Calculated properties

PBEsol run on Co3Ni3Sb2 in P4mm finished: length of lattice vector a = 3.663 Å, lattice parameter c = 7.316 Å